DFT results

Mg2O4Si (P-3m1), substitutional F on the O site (F_O), site 6i at 0.19 0.81 0.22 | r2SCAN with HSE06 band edges | transition level above valence band (+1/-1): 5.19 eV | transition level below conduction band (+1/-1): 1.48 eV